When the reaction Ru(C2H5)Cp(CO)2* + O* → Ru(CH3CH)Cp(CO)2* + OH* on Ru(10-15) precovered with 5.9 O per nm² (lateral cell area: 1.69 nm²) is calculated with harmonic transition-state theory on r2SCAN+rVV10//rev-vdW-DF2 (remark: the same calculation in rev-vdW-DF2 missed its lab check on clean surfaces' barriers; the layer rearranges into a higher form than its reference, and a lower one may exist; the search may have missed a lower arrangement of the layer; may be too fast, as any rise to the separated fragments isn't counted), the log10(k$_{f}$/s⁻¹) at 200 °C, per site at unit coverages is 1.5, the log10(k$_{f}$/s⁻¹) at 300 °C, per site at unit coverages is 3.5 and the log10(k$_{f}$/s⁻¹) at 400 °C, per site at unit coverages is 4.9.
When the reaction IrCp(CO)2* → Ir(CO)2* + (Cp)* on Ir(111) precovered with 3.7 NH per nm² (lateral cell area: 1.61 nm²) is calculated with harmonic transition-state theory on RPBE//rev-vdW-DF2 (remark: an adsorbate's ring lies on the surface, and has nearly left its metal; the layer has a lower arrangement that the search missed; the search may have missed a lower arrangement of the layer; may be too fast, as any rise to the separated fragments isn't counted), the log₁₀ of the forward rate constant k$_{f}$ (s⁻¹) at 200 °C is 9.3, the log₁₀ of the forward rate constant k$_{f}$ (s⁻¹) at 300 °C is 10.1 and the log₁₀ of the forward rate constant k$_{f}$ (s⁻¹) at 400 °C is 10.7.